Q: What does r²SCAN+U give for monoclinic MoAlO3 in P21/m?
A: The highest magnetic moment on any atom is 1.72 μ_B, the saturation magnetic polarisation J_s is 0.00 T and the energy of the lowest non-ferromagnetic order relative to the ferromagnetic state is -78 meV per magnetic atom.

Q: What does r2SCAN give for cubic PtP3 in Im-3?
A: The heat of formation is -0.44 eV per atom.

Task: estimate the r2SCAN result for the (100) surface of YBi7Au8O24 in Pm.
Answer: E_surf 0.47 J m-2

Q: What does r²SCAN+U give for monoclinic CoPbSiO4 in Cc?
A: The mean atomic volume is 14.5 Å³ per atom.

Q: What does Meep, on r²SCAN+rVV10 give for cubic Ru3ThC in Pm-3m?
A: The ER of the wire-grid polarizer (WGP) at 365 nm is 41.6 dB and the wire-grid transmittance T at λ = 365 nm is 60 %.

Q: What does r2SCAN give for hexagonal Ru3Sc2Si (0001) in P63/mmc?
A: The E_surf is 1.98 J m-2.

Task: estimate the r2SCAN result for Ba3Zn7O10 in Pmmm.
Answer: heat of formation -1.93 eV per atom

Q: What does r²SCAN+rVV10 give for orthorhombic Bi3GaBa3PF2 in Pma2?
A: The ρ is 6.65 g/cm^3, the formation energy with respect to competing phases is 109 meV per atom, the energy of cohesion is 3.99 eV per atom and the electronic DOS g(E_F) is 0.52 per eV per atom.

Q: What does r2SCAN give for beta-tantalum oxynitride in P21/c (temperature: 300)?
A: The lattice thermal conductivity along the most conductive direction at 300 K (BTE, r2SCAN) is 25.20 W/mK, the isotope-pure κ_ph at T = 300 K, averaged over directions (BTE, r2SCAN) is 24.44 W/mK, the Γ_4ph/Γ_total of heat-carrying phonons at 300 K (r2SCAN, BTE) is 2.4 %, the MFP below which phonons contribute 50% of κ_lat at 300 K (r²SCAN, BTE) is 70.6 nm, the a-axis lattice thermal conductivity at 300 K (r2SCAN, phonon BTE) is 24.05 W/mK and the κ_L along b at 300 K (r2SCAN, phonon BTE) is 25.20 W/mK.

Q: What does r2SCAN give for orthorhombic GeRe2O6 in Pbcn?
A: The heat of formation is -1.64 eV per atom.

Task: estimate the r2SCAN result for cubic GaZr3N (100) in Pm-3m.
Answer: E_surf 1.37 J m-2

Task: estimate the r²SCAN with the coupling to phonons result for hexagonal OsAc3 in P6322.
Answer: γ (r2SCAN) 11.80 mJ/(mol K²)